compound & case & method & remark & result \\
\hline
non-crystalline SiO2 with 4.1 surface OH groups per square nanometer & (2,4-dimethylpentadienyl)(ethylcyclopentadienyl)ruthenium adsorbed on a full inhibitor layer of bis(dimethylamino)dimethylsilane (bound by SiMe2(NMe2)2 + H* → SiC4H12N* + C2H7N; 2.1 per nm²), less one molecule per cell,, A = 1.45 nm² per cell & transition-state theory on HSE06-D3(BJ)//r2SCAN+rVV10 & not checked against measurements; one patch of a glass that a learned potential made; the reference layer relaxed to a lower form; the slab has a lower form; with estimated vibrations & Arrhenius Ea for molecular desorption at 250 °C 0.85 eV; log10 of the molecular desorption rate constant in s⁻¹ at 150 °C 8.7; log10 of the molecular desorption rate constant in s⁻¹ at 250 °C 10.7; log10 of the molecular desorption rate constant in s⁻¹ at 350 °C 12.0 \\
bare TiN(100) slab & bis(ethylcyclopentadienyl)ruthenium adsorbed on a full inhibitor layer of pyrrole (bound by pyrrole → C4H4N* + ½ H2; 3.9 per nm²), less one molecule per cell,, A = 1.78 nm² per cell & transition-state theory on rev-vdW-DF2//r2SCAN+rVV10 & not checked against measurements; its electronic state is in doubt; the adsorbed precursor has a lower state, perhaps behind a barrier; the inhibitors move aside, over an unknown barrier; with estimated vibrations & Arrhenius Ea for molecular desorption at 250 °C 0.83 eV; log10 of the molecular desorption rate constant in s⁻¹ at 150 °C 8.3; log10 of the molecular desorption rate constant in s⁻¹ at 250 °C 10.2; log10 of the molecular desorption rate constant in s⁻¹ at 350 °C 11.5 \\
non-crystalline Al2O3 with 7.2 surface OH groups per square nanometer & chlorotrimethylsilane adsorbed, A = 1.11 nm² per cell & transition-state theory on HSE06-D3(BJ)//r2SCAN+rVV10 & not checked against measurements; one patch of a glass that a learned potential made; the slab has a lower form & Arrhenius Ea for molecular desorption at 250 °C 0.74 eV; log10 of the molecular desorption rate constant in s⁻¹ at 150 °C 7.6; log10 of the molecular desorption rate constant in s⁻¹ at 250 °C 9.3; log10 of the molecular desorption rate constant in s⁻¹ at 350 °C 10.5; log10 of the molecular desorption rate constant in s⁻¹ at 450 °C 11.3 \\
Mo (110), bare & tetrakis(dimethylamido)molybdenum adsorbed on a full inhibitor layer of acetic acid (bound by AcOH → C2H3O* + O* + ½ H2; 3.9 per nm²), A = 1.54 nm² per cell & transition-state theory on optB88-vdW//r2SCAN+rVV10 & not checked against measurements; the adsorbed precursor is ionized, so this holds only at about one per cell; with estimated vibrations & Arrhenius Ea for molecular desorption at 250 °C 1.27 eV; log10 of the molecular desorption rate constant in s⁻¹ at 150 °C 3.5; log10 of the molecular desorption rate constant in s⁻¹ at 250 °C 6.4; log10 of the molecular desorption rate constant in s⁻¹ at 350 °C 8.4 \\
Ru (0001), bare & (1-ethyl-1,4-cyclohexadiene)(ethylbenzene)ruthenium adsorbed on a full inhibitor layer of butanal (bound by butanal → C4H7O* + ½ H2; 3.8 per nm²), A = 1.57 nm² per cell & transition-state theory on rev-vdW-DF2//r2SCAN+rVV10 & not checked against measurements; with estimated vibrations & Arrhenius Ea for molecular desorption at 250 °C 0.67 eV; log10 of the molecular desorption rate constant in s⁻¹ at 150 °C 11.1; log10 of the molecular desorption rate constant in s⁻¹ at 250 °C 12.7 \\
amorphous Si3N4 with 4.3 NH2 and 4.3 NH per nm² & bis(tert-butylimido)bis(dimethylamido)molybdenum adsorbed on a full inhibitor layer of acetic acid (bound by AcOH + NH2* → C2H3O2* + NH3; 4.3 per nm²), less one molecule per cell,, 1.16 nm² cell & transition-state theory on r2SCAN+rVV10 & not checked against measurements; one patch of a glass that a learned potential made; the slab has a lower form; with estimated vibrations & Arrhenius Ea for molecular desorption at 250 °C 0.88 eV; log10 of the desorption prefactor of the molecularly adsorbed species in s⁻¹ at 250 °C 19.7; log10 of the molecular desorption rate constant in s⁻¹ at 150 °C 9.3; log10 of the molecular desorption rate constant in s⁻¹ at 250 °C 11.3; log10 of the molecular desorption rate constant in s⁻¹ at 350 °C 12.6 \\
non-crystalline Ta2O5 with 4.7 surface OH groups per square nanometer & (2,4-dimethylpentadienyl)(ethylcyclopentadienyl)ruthenium adsorbed, A = 1.27 nm² per cell & transition-state theory on optB88-vdW//r2SCAN+rVV10 & not checked against measurements; one patch of a glass that a learned potential made; the slab has a lower form & Arrhenius Ea for molecular desorption at 250 °C 1.48 eV; log10 of the molecular desorption rate constant in s⁻¹ at 150 °C 1.1; log10 of the molecular desorption rate constant in s⁻¹ at 250 °C 4.5; log10 of the molecular desorption rate constant in s⁻¹ at 350 °C 6.8; log10 of the molecular desorption rate constant in s⁻¹ at 450 °C 8.4 \\
bare W(110) & MoOCl4 adsorbed on a full inhibitor layer of aniline (bound by aniline → C6H6N* + ½ H2; 2.0 per nm²), less one molecule per cell,, 1.48 nm² cell & transition-state theory on r2SCAN+rVV10 & not checked against measurements; with estimated vibrations & Arrhenius Ea for molecular desorption at 400 °C 6.79 eV; log10 of the desorption prefactor of the molecularly adsorbed species in s⁻¹ at 400 °C 18.0; log10 of the molecular desorption rate constant in s⁻¹ at 250 °C -47.5; log10 of the molecular desorption rate constant in s⁻¹ at 400 °C -32.9; log10 of the molecular desorption rate constant in s⁻¹ at 550 °C -23.7 \\
non-crystalline HfO2 with 6.7 surface OH groups per square nanometer & diethyl disulfide adsorbed, A = 1.19 nm² per cell & transition-state theory on optB88-vdW//r2SCAN+rVV10 & not checked against measurements; one patch of a glass that a learned potential made & Arrhenius Ea for molecular desorption at 250 °C 1.24 eV; log10 of the molecular desorption rate constant in s⁻¹ at 150 °C 2.5; log10 of the molecular desorption rate constant in s⁻¹ at 250 °C 5.3; log10 of the molecular desorption rate constant in s⁻¹ at 350 °C 7.2; log10 of the molecular desorption rate constant in s⁻¹ at 450 °C 8.6 \\
clean C54-TiSi2(001) & MoO2Cl2 adsorbed on a full inhibitor layer of 3-hexyne (bound by hexyne → C6H9* + H*; 2.6 per nm²), A = 1.57 nm² per cell & transition-state theory on optB88-vdW//r2SCAN+rVV10 & not checked against measurements; the slab has a lower form; with estimated vibrations & Arrhenius Ea for molecular desorption at 400 °C 2.88 eV; log10 of the molecular desorption rate constant in s⁻¹ at 250 °C -8.6; log10 of the molecular desorption rate constant in s⁻¹ at 400 °C -2.3; log10 of the molecular desorption rate constant in s⁻¹ at 550 °C 1.6 \\
Cu2O(100) with 5.6 bridging OH per nm² (a model of copper's native oxide) & tricarbonyl(trimethylenemethane)ruthenium adsorbed, 1.43 nm² cell & transition-state theory on HSE06-D3(BJ)//r2SCAN+rVV10 & not checked against measurements & Arrhenius Ea for molecular desorption at 250 °C 0.70 eV; log10 of the molecular desorption rate constant in s⁻¹ at 150 °C 8.6; log10 of the molecular desorption rate constant in s⁻¹ at 250 °C 10.2; log10 of the molecular desorption rate constant in s⁻¹ at 350 °C 11.3; log10 of the molecular desorption rate constant in s⁻¹ at 450 °C 12.0 \\
amorphous TiO2 with 4.1 OH per nm² & MoCl5 adsorbed on a full inhibitor layer of ethanol (bound by EtOH + OH* → C2H5O* + H2O; 4.1 per nm²), less one molecule per cell,, 1.46 nm² cell & transition-state theory on optB88-vdW//r2SCAN+rVV10 & not checked against measurements; one patch of a glass that a learned potential made; with estimated vibrations & Arrhenius Ea for molecular desorption at 400 °C 1.43 eV; log10 of the molecular desorption rate constant in s⁻¹ at 250 °C 4.8; log10 of the molecular desorption rate constant in s⁻¹ at 400 °C 7.9; log10 of the molecular desorption rate constant in s⁻¹ at 550 °C 9.8 \\
(0001) surface of wurtzite CoO bearing 5.7 bridging OH groups per square nanometre, representing cobalt native oxide & bis(ethylcyclopentadienyl)ruthenium adsorbed on a full inhibitor layer of acetylacetone (enol) (bound by Hacac + OH* → C5H7O2* + H2O; 2.8 per nm²), less one molecule per cell,, A = 1.40 nm² per cell & transition-state theory on optB88-vdW//r2SCAN+rVV10 & not checked against measurements; this method nearly closes the oxide's gap; with estimated vibrations & Arrhenius Ea for molecular desorption at 250 °C 0.91 eV; log10 of the molecular desorption rate constant in s⁻¹ at 150 °C 7.4; log10 of the molecular desorption rate constant in s⁻¹ at 250 °C 9.5; log10 of the molecular desorption rate constant in s⁻¹ at 350 °C 10.9 \\
hydroxylated monoclinic ZrO2(-111) facet bearing 4.5 bridging OH groups per square nanometer & tricarbonyl(trimethylenemethane)ruthenium adsorbed on a full inhibitor layer of aniline (bound by aniline + OH* → C6H6N* + H2O; 2.3 per nm²), A = 1.33 nm² per cell & transition-state theory on optB88-vdW//r2SCAN+rVV10 & not checked against measurements; with estimated vibrations & Arrhenius Ea for molecular desorption at 250 °C 0.97 eV; log10 of the molecular desorption rate constant in s⁻¹ at 150 °C 5.9; log10 of the molecular desorption rate constant in s⁻¹ at 250 °C 8.1; log10 of the molecular desorption rate constant in s⁻¹ at 350 °C 9.6 \\
hydroxylated wz-ZnO(0001) slab with a bridging OH surface density of 5.6 nm⁻² & RuO4 adsorbed, A = 1.08 nm² per cell & transition-state theory on r2SCAN+rVV10 & not checked against measurements; includes a rearrangement of the surface; the polar slab has an unscreened field & Arrhenius Ea for molecular desorption at 250 °C 1.07 eV; log10 of the desorption prefactor of the molecularly adsorbed species in s⁻¹ at 250 °C 17.3; log10 of the molecular desorption rate constant in s⁻¹ at 150 °C 4.5; log10 of the molecular desorption rate constant in s⁻¹ at 250 °C 6.9; log10 of the molecular desorption rate constant in s⁻¹ at 350 °C 8.6; log10 of the molecular desorption rate constant in s⁻¹ at 450 °C 9.8 \\
bare NiAl(110) slab & tetrakis(dimethylamido)hafnium adsorbed on a full inhibitor layer of aniline (bound by aniline → C6H6N* + ½ H2; 4.3 per nm²), A = 0.92 nm² per cell & transition-state theory on r2SCAN+rVV10 & not checked against measurements; with estimated vibrations & Arrhenius Ea for molecular desorption at 250 °C 0.66 eV; log10 of the desorption prefactor of the molecularly adsorbed species in s⁻¹ at 250 °C 19.1; log10 of the molecular desorption rate constant in s⁻¹ at 150 °C 11.2; log10 of the molecular desorption rate constant in s⁻¹ at 250 °C 12.8 \\